According to PET-OMAD-S+D3(BJ) (machine-learned potential), C8H6O4 (P-1) (at 1 GPa) (remark: without LO-TO splitting) has a highest Γ-point phonon frequency of 3144 1/cm.

At the DFT-r2SCAN level, LaFeS₃ (Pnma) shows a near-Fermi-level density of states (DOS, window half-width ≈ 0.4 eV) of 0.444 states/eV per atom, a degree of spin polarisation around EF of -26.88 % and a maximum local spin moment of 2.876 Bohr magnetons.

At the DFT (LDA) level, B3Sb2As (P3m1) shows a calculated direct band gap of 1.193 eV.

At the DFT-PBEsol level, Ga₄N₃P (R3m) shows a near-Fermi-level density of states (DOS, window half-width ≈ 0.2 eV) of 0.069 states/eV per atom.

According to DFT-HSE06, BaAl₂SnO₆ (P4/mmm) (at p = 8 GPa) has a calculated direct band gap of 1.068 eV.

According to DFT (LDA), Ti₃Ta₂AlC₂ (P3m1) has a calculated bandgap energy of 0.00 eV.

According to DFT-PBEsol, Ti2CrMo (P4/mmm) has a total magnetic moment per atom of 0.47 μB/atom.

At the SevenNet-0 (machine-learned potential) level, MgAc₂O₄ (I4/mmm) shows an atomic volume of 15.0 Å3/atom.